Computed values

We ran r²SCAN on Cu substitutional for Si at the C11b WSi$_{2}$ (211) twin boundary (substitutional at a Si site 3.4 Å from the GB plane, one solute per 0.85 nm²) (remark: not checked against measurements) and found that its E$_{seg}$ relative to a substitutional site in bulk WSi$_{2}$ (negative if bound) is -0.04 eV.